Computed values

We ran HLE16 on Li substituting for Sn in α-PbO2-type SnO2 [Pbcn] (1 in 16) and found that its net spin moment of the cell is 3 μB and its largest spin moment on one atom is 0.801 μB.
We ran optPBE-vdW on the Sb(S) defect (site 1 of 3) in ordered In0.625Ga0.375Se0.625S0.375 [No. 156] (substitution level 1/9) (remark: doubtful) and found that its net spin moment of the cell is 0.124 μB and its largest spin moment on one atom is 0.026 μB.